First-principles data

Crystal, Space group, System, Theory, Remark, Substitution energy [eV]
Sn2GeSi5, R3m, "Al substituting for Si (next to 4 Si), 1 in 20", LAK, doubtful: it includes the strain energy of another functional's geometry, 0.3
ordered Mg0.375Zn0.625O, "P3m1, No. 156", "Ag_Zn center (site 5 of 5), 1 in 15", GGA-PBEsol, -, 3.8
ordered Ge0.5Si2.5N4, "I-4, No. 82", "Ga_Si center (site 1 of 2), 1 in 10", PET-MAD-S 1.6+D3(BJ) (machine-learned potential), -, 2.9
MgCd2ZnS2O2, Amm2, "N substituting for S (next to 2 Zn), 1 in 8", DFT-LDA, doubtful: it includes the strain energy of another functional's geometry, 3.3
AlBP2, "P3m1, No. 156", "Ge_B center (site 3 of 3), 1 in 9", PET-OMat-S+D3(BJ) (machine-learned potential), -, -0.1
VFe2Al, Fm-3m, "Mn substituting for Fe, 1 in 16", r²SCAN, -, 0.4
InBP2, R3m, "Ge substituting for In, 1 in 7", GGA-PBEsol, -, -0.2
Ga6P3Sb2As, "P1, No. 1", "Cd_Ga center (site 1 of 3), 1 in 18", MACE-MPA-0 (machine-learned potential), -, 0.5
ordered W0.5Mo0.5S2, "P-6m2, No. 187", "Nb_Mo center, 1 in 4", GGA-PBE, doubtful: it includes the strain energy of another functional's geometry, -0.5
Si2CGe, "Pmm2, No. 25", "Ga_Si center (next to 2 Ge and 2 Si), 1 in 16", r²SCAN, -, 0.3
MgCd2S3, "P63mc, No. 186", "In_Cd center (site 2 of 2), 1 in 12", PBE+D3(BJ), doubtful: it includes the strain energy of another functional's geometry, 1.0
SnSi5Ge6, "P31m, No. 157", "Sb_Ge center (site 3 of 3), 1 in 18", PET-MAD-S 1.6 (machine-learned potential), -, 0.5
Cd3ZnS2Te2, Cmm2, "Cu substituting for Zn, 1 in 4", GGA-PBEsol, -, 1.3
Al4BAs4Sb, P1, "Be substituting for Al (site 1 of 4), 1 in 12", GGA-PBEsol, -, 0.4
Al4N3P, "Pm, No. 6", "C_N center (site 1 of 3), under +1.5% of biaxial strain in the (001) plane (on the ordered crystal's own axes), 1 in 12", PBE+D3(BJ), doubtful: it includes the strain energy of another functional's geometry, 3.4
beryllium selenide, "P63mc, No. 186", "Bi_Se center, under -3% of biaxial strain in the (0001) plane, 1 in 18", SevenNet-l3i5 (machine-learned potential), -, 3.4
A15 V3Si, Pm-3n, "Ge substituting for Si, 1 in 8", GGA-PBEsol, -, 0.5
InAlAsSb, P3m1, "Ge substituting for In, 1 in 9", SevenNet-l3i5 (machine-learned potential), -, 0.8
rock-salt lead monotelluride, "Fm-3m, No. 225", "Sb_Te center, 1 in 16", TPSS, -, 1.5
delafossite CuInO2, R-3m, "F substituting for O, 1 in 14", SevenNet-0+D3(BJ) (machine-learned potential), -, -0.4
body-centered tetragonal indium metal, -, "Pb_In center, 1 in 27", GGA-PBEsol, -, 0.0
Zr2Ir, "I4/mcm, No. 140", "Ag_Ir center, 1 in 8", LAK, doubtful: it includes the strain energy of another functional's geometry, 3.2
Cu2WP2Cl2, -, "Ta_W center in a sheet, 1 in 4", r²SCAN, -, -1.2
ordered YGa0.5Al0.5O3, "R3, No. 146", "Hf_Y center (site 1 of 2), 1 in 8", SevenNet-0+D3(BJ) (machine-learned potential), -, 0.1
CaCuO2, "P4/mmm, No. 123", "Sb_Ca center, 1 in 8", GGA-PBE, doubtful: it includes the strain energy of another functional's geometry, 4.5
PtIn2, "Fm-3m, No. 225", "Ir_Pt center, 1 in 8", PET-OMAD-S (machine-learned potential), -, 1.0
Si7C, "P-43m, No. 215", "B_Si center (next to 1 C), 1 in 28", MACE-MPA-0 (machine-learned potential), -, 0.3
TiMoSe2Te2, "P-6m2, No. 187", "As_Se center, under -0.8% of biaxial strain in the (0001) plane (on the ordered crystal's own axes), 1 in 8", PBE+D3(BJ), -, 1.1
ordered AlP0.8As0.2, "R3m, No. 160", "Ge_P center (site 1 of 4), 1 in 12", GGA-PBE, doubtful, 2.3
MgAg3, I4/mmm, "Li substituting for Mg, 1 in 8", GGA-PBEsol, -, 0.2
TiSnS3Se, P3m1, "Sb substituting for Se, 1 in 4", r2SCAN+D3(BJ), doubtful, 2.0
ordered PbSn2Se1.5Te1.5, "P2/m, No. 10", "Bi_Pb center (next to 2 Se and 4 Te), 1 in 4", PET-MAD-S 1.6 (machine-learned potential), -, 0.8